r2SCAN+SOC predicts that WC-type hafnium monosulfide (remark: doubtful: it includes the strain energy of another functional's geometry) has a formation energy of -1.71 eV per atom.

TASK predicts that a W substitutional on Ta in KLa2TaO6 (space group R3) (1 of 4 replaced) has a net spin moment of the cell of 1 μB and a largest spin moment on one atom of 0.731 μB.

r2SCAN+SOC gives YNb2Ru3 (space group P4/mmm) a density of states within about 0.2 eV of the Fermi level of 0.779 states/eV per atom.

r2SCAN-L predicts that a neutral missing B atom in In3BN4 (space group P-43m) (vs. pure elements, 64 atoms/cell) (remark: doubtful: it includes the strain energy of another functional's geometry) has a formation energy of 5.90 eV.

HISS gives the Cs2IrOCl5(001) surface (space group Cmcm) (film thickness 4.3 Å) a largest spin moment on one atom of 0.826 μB.

r²SCAN gives MgAg8Sn2 (space group C2/m) a formation energy of -0.01 eV per atom.

GGA-PBEsol gives ScSbO4 (space group P2_1/c) a hole mass (harmonic mean over directions) of 1.824 m_e, a shear modulus (Hill average) of 95.23 GPa, a Young's modulus (Hill average) of 243.7 GPa, a Poisson's ratio (Hill average) of 0.280 and a longitudinal speed of sound in a polycrystal of 7.598 km/s.

r²SCAN gives CoCu6 (space group R-3) a net magnetic moment of 0.27 μB per atom.

DFT-LDA predicts that the PtAg(010) surface (space group Pmmn) (film thickness 9.4 Å) (remark: doubtful: it includes the strain energy of another functional's geometry) has a surface energy of 1.57 J/m².

MS1 gives a neutral Ta vacancy (14-fold site) in Ta3Ni2 (space group I4/mmm) (25-atom cell, Ta-rich) (remark: doubtful: it includes the strain energy of another functional's geometry) a formation energy of 3.24 eV.

GGA-PBEsol predicts that the ScSeS(100) surface (space group P-1) (film thickness 11.2 Å) (remark: doubtful: the k-mesh, or the interpolation on it, may be too coarse) has a work function of 4.73 eV.

r²SCAN gives Sn substituting for Si (6-fold site) in Ni3Si4 (space group R-3m) (1 in 16) a lattice constant a of 3.643 Å, a lattice constant c of 23.85 Å, a mean distance from the doped site to its 6 nearest neighbours of 2.569 Å and a change in volume per atom of 2.214 %.

r²SCAN gives the Ir3Cu2(10-11) surface (space group R-3m) (film thickness 9.2 Å) a surface energy of 2.60 J/m².

DFT-LDA predicts that the (010) surface of La4GeP2 (space group Cmcm) (13.7 Å film) has a density of states within about 0.2 eV of the Fermi level of 0.706 states/eV per atom.

r2SCAN+D3(BJ) gives Au4Ag7 (space group P-6m2) a density of states within about 0.4 eV of the Fermi level of 0.272 states/eV per atom.

PET-OMAD-S (machine-learned potential) gives a Sb substitutional on Se (site 2 of 3) in TaWSSe3 (space group P-3m1) (1 of 18 replaced) (remark: doubtful: it includes the strain energy of another functional's geometry) a substitution energy of 1.77 eV.

HSE gives a Se substitutional on S (site 2 of 4) in Mg3Zn3S4Te2 (space group P3m1) (1 of 12 replaced) a calculated widest gap near the Fermi level of 1.169 eV and a calculated gap between filled and empty levels of 1.169 eV.

HSE predicts that K6H4ClF (space group C2/m) has a calculated band gap of 4.61 eV.

r²SCAN gives the (100) surface of Nb6PtGa (space group I4/mmm) (7.1 Å film) a work function of 4.56 eV.

r²SCAN predicts that a Sn substitutional on Tl in Li2AgTlCl6 (space group R3) (1 of 4 replaced) has a lattice constant a of 6.565 Å, a lattice constant c of 18.18 Å, a mean distance from the doped site to its 6 nearest neighbours of 2.466 Å and a change in volume per atom of 1.314 %.

HSE predicts that the CsAlSe2(001) surface (space group C2/c) (film thickness 5.5 Å) has an electron affinity of 1.96 eV.

HSE gives a neutral missing Sc atom (site 1 of 2) in ordered Sc0.5Al0.5N (space group P2/m) (supercell of 24 atoms) (remark: doubtful: the moment doesn't fit the electron count, so bands are partly filled on this k-mesh) a calculated widest gap near the Fermi level of 1.131 eV, a calculated gap between filled and empty levels of 0.000 eV, a net spin moment of the cell of 2.497 μB and a largest spin moment on one atom of 0.331 μB.

r²SCAN gives a neutral missing Cu atom in CuH3NCl (space group I2_13) (vs. pure elements, 48 atoms/cell) a formation energy of 1.32 eV.

r2SCAN+D3(BJ) predicts that WSSe (space group Pnnm) has a volume of 19.3 Å³ per atom.

PBEsol+DMFT gives a (100) thin film of Nb3W4Mo4 (~14 Å thick, indexed on the ordered crystal's axes, outermost W replaced by Co) a largest lasting moment of a d shell in the paramagnet of 0.542 μB, a largest instantaneous moment of a d shell of 1.789 μB and a mass enhancement of the quasiparticles of 1.409.

r2SCANh predicts that neutral interstitial He in BaCoS2O8 (space group C2/m) (supercell of 36 atoms) has a calculated widest gap near the Fermi level of 3.674 eV, a calculated gap between filled and empty levels of 3.674 eV, a net spin moment of the cell of 9 μB and a largest spin moment on one atom of 2.703 μB.

GGA-PBEsol predicts that a Bi substitutional on Sc in YScO2 (space group R-3m) (1 of 7 replaced) (remark: doubtful) has a net spin moment of the cell of 0.215 μB and a largest spin moment on one atom of 0.013 μB.

GGA-PBEsol gives a neutral missing Zr atom in ordered Zr0.2Ti0.8Fe (space group P4/mmm) (vs. pure elements, 40 atoms/cell) (remark: doubtful) a formation energy of 3.08 eV.

r2SCAN+D3(BJ) gives a neutral Y interstitial in BaY2O4 (space group Fd-3m) (28-atom cell, from the pure elements) (remark: doubtful: the cell, or its vacuum, may be too small for this result) a formation energy of 3.01 eV.

GGA-PBEsol gives the Li2InSbSe4(100) surface (space group I-4m2) (film thickness 5.6 Å) an electron affinity of 4.28 eV.

rev-vdW-DF2 gives the (100) surface of BaGa3Al (space group I4mm) (9.1 Å film) a work function of 3.63 eV.

r2SCAN+rVV10 gives an Al substitutional on In in Y6FeIn2 (space group P-62m) (1 of 6 replaced) a substitution energy of 0.61 eV.